DFT results

At the r²SCAN+U level, NaNpVCl6 (P-31c) shows an average Bader charge of Na of 0.90 e, an average Bader charge of Np of 2.11 e, an average Bader charge of V of 1.46 e and an average Bader charge of Cl of -0.74 e.